We ran PET-MAD-S 1.6 (machine-learned potential) on ordered Cs0.5K0.5Cl0.5I0.5 (No. 160) (under +1.12% shear between [1-100] and [0001]) and found that its energy relative to the unstrained cell is 0.186 meV/atom and its shear stress is 0.119 GPa.
We ran PET-MAD-S 1.6 (machine-learned potential) on ordered In0.25Ga0.25Al0.5P (No. 6) (under +2.25% shear between [001] and [100]) and found that its energy relative to the unstrained cell is 1.354 meV/atom and its shear stress is 0.838 GPa.
We ran EAM (force field) on intermetallic AgCuAl2 (No. 160) (biaxial ε∥ = +2%, (11-20) plane) and found that its energy relative to the unstrained cell is 5.853 meV/atom and its mean in-plane stress, positive in tension is 2.847 GPa.
When intermetallic Mn3Cu3ZnAl5 (No. 99) ([100] axis strained by +1.6%, remaining dimensions unchanged) is calculated with PET-OMat-S (machine-learned potential), the energy relative to the unstrained cell is 2.232 meV/atom and the uniaxial stress, positive in tension is 3.276 GPa.
When Hg2Zn5S6Te (R3m) (+2% biaxial strain in the (0001) plane, other dimensions held) is calculated with SevenNet-l3i5 (machine-learned potential), the energy relative to the unstrained cell is 7.049 meV/atom and the mean in-plane stress, positive in tension is 2.307 GPa.
When cobalt nickel silicide (Co4NiSi10) (No. 87) (biaxial ε∥ = -1.5%, (001) plane) is calculated with GFN1-xTB (tight binding), the energy relative to the unstrained cell is 2.809 meV/atom and the mean in-plane stress, positive in tension is -2.196 GPa.
We ran PET-OMat-S (machine-learned potential) on inverse perovskite InSc3N (biaxial ε∥ = -0.5%, (001) plane) and found that its energy relative to the unstrained cell is 0.678 meV/atom and its mean in-plane stress, positive in tension is -1.213 GPa.
We ran PBE+U on potassium iron telluride (KFeTe2) (No. 15) (biaxial ε∥ = +1.5%, (010) plane) (remark: doubtful: it includes the strain energy of another functional's geometry) and found that its energy relative to the unstrained cell is -6.976 meV/atom.
We ran GGA-PBEsol on a sheet of indium sulfide (InS) (uniaxially strained in-plane by +3.2%, normal to a shortest lattice vector, remaining dimensions unchanged) and found that its energy relative to the unstrained cell is 5.985 meV/atom and its uniaxial stress, positive in tension is 1.878 N/m.
When B2 ZnNi ([001] axis strained by -3.6%, remaining dimensions unchanged) is calculated with MACE-MPA-0 (machine-learned potential), the energy relative to the unstrained cell is 8.123 meV/atom and the uniaxial stress, positive in tension is -6.426 GPa.
We ran GGA-PBE on ordered Sr0.5Ca0.5S0.5Te0.5 (No. 160) ([0001] axis strained by +2%, remaining dimensions unchanged) and found that its energy relative to the unstrained cell is 2.310 meV/atom and its uniaxial stress, positive in tension is 1.418 GPa.
When hexagonal GaN (biaxial ε∥ = +1%, (0001) plane) is calculated with GGA-PBEsol, the energy relative to the unstrained cell is 2.962 meV/atom and the mean in-plane stress, positive in tension is 4.197 GPa.
When intermetallic BaPb3 (No. 166) (-2% uniaxial strain parallel to [0001]) is calculated with PET-MAD-S 1.6 (machine-learned potential), the energy relative to the unstrained cell is 1.940 meV/atom and the uniaxial stress, positive in tension is -0.928 GPa.
We ran PET-OMAD-S+D3(BJ) (machine-learned potential) on Hg2CdSeTe2 (No. 156) (under +1.8% shear between [1-100] and [11-20]) and found that its energy relative to the unstrained cell is 0.390 meV/atom and its shear stress is 0.243 GPa.
When ordered In0.5Ga0.5Sb (No. 156) (biaxial ε∥ = +2%, (0001) plane) is calculated with rSCAN, the energy relative to the unstrained cell is 7.653 meV/atom and the mean in-plane stress, positive in tension is 1.930 GPa.
We ran r2SCAN+D3(BJ) on LiOH (P4/nmm) (-2.4% uniaxial strain along [110]) and found that its energy relative to the unstrained cell is 1.276 meV/atom and its uniaxial stress, positive in tension is -2.041 GPa.
When 6H-SiC (-1.5% uniaxial strain parallel to [0001]) is calculated with non-SCC DFTB (tight binding), the energy relative to the unstrained cell is 3.813 meV/atom and the uniaxial stress, positive in tension is -7.936 GPa.
When zinc-blende CdS (+1.5% uniaxial strain parallel to [001]) is calculated with PET-OMAD-S (machine-learned potential), the energy relative to the unstrained cell is 0.503 meV/atom and the uniaxial stress, positive in tension is 0.432 GPa.
We ran GGA-PBEsol on ordered ScIn0.5Ga0.5O3 (No. 146) (biaxial ε∥ = -1%, (11-20) plane) and found that its energy relative to the unstrained cell is 1.963 meV/atom and its mean in-plane stress, positive in tension is -2.849 GPa.
We ran PW91 on SiGe (Pmma) (+1.2% biaxial strain in the (100) plane) and found that its energy relative to the unstrained cell is 3.389 meV/atom and its mean in-plane stress, positive in tension is 2.018 GPa.
When CdLiPO4 (No. 82) (biaxial ε∥ = +0.8%, (110) plane) is calculated with MACE-MPA-0 (machine-learned potential), the energy relative to the unstrained cell is 0.438 meV/atom and the mean in-plane stress, positive in tension is 0.632 GPa.
When rock-salt PbSe (No. 225) (+3% uniaxial strain parallel to [110]) is calculated with LDA, the energy relative to the unstrained cell is 4.491 meV/atom and the uniaxial stress, positive in tension is 1.771 GPa.
When lead cadmium telluride (Pb5CdTe6) (No. 12) (+2% uniaxial strain parallel to [100]) is calculated with GGA-PBEsol, the energy relative to the unstrained cell is 1.813 meV/atom and the uniaxial stress, positive in tension is 0.898 GPa.
When a sheet of zirconium tin selenide (ZrSnSe4) (isotropic in-plane strain of +3%) is calculated with r²SCAN, the energy relative to the unstrained cell is 17.41 meV/atom and the mean in-plane stress, positive in tension is 2.045 N/m.